Simulation summary

- C4H10N2O2 (Pnma), +1.6% biaxial strain in the (100) plane: PBEsol+D3(BJ) orientationally averaged effective hole mass (harmonic average) 3.261 m₀
- monoclinic Ag₆Ge₂O₇ (#4), +1% axial strain in the [001] direction: r2SCAN strain energy 0.113 meV atom⁻¹, uniaxial stress (tension positive) 0.238 GPa
- PbS2O8 (C2/m): LDA (remark: doubtful: it relaxed to a cell whose proportions differ from the given one's by over 8%) orientationally averaged effective hole mass (harmonic average) 2.826 m₀
- langasite-type Sr₃Fe₃Si₂NbO₁₄, two-up, one-down spin sequence: HSE06+BSE binding energy of the first direct exciton 1.004 eV, n(589 nm) with excitonic effects 1.970
- BaAg2SbSi (I4mm), on the lattice of BaAg2GeSi: LDA electronic density of states near the Fermi level (within about 0.2 eV) 0.285 states/eV per atom
- CdSr2RhO5 (Immm): r2SCAN cell volume per atom 14.2 Å³/atom
- CdIn4P4S (R3m), -1% biaxial strain in the (0001) plane: PBEsol average electron effective mass 0.06 m₀
- monoclinic Zn₂Sb₂O₇ (#12), +1.2% axial strain in the [001] direction: PBEsol orientationally averaged effective hole mass (harmonic average) 2.742 m₀, strain energy 0.130 meV atom⁻¹, uniaxial stress (tension positive) 0.384 GPa